First-principles data

Sc5Mn (C2/m, No. 12) was studied in r2SCAN meta-GGA, where its electron population outside the atomic regions per formula unit equals 0.32.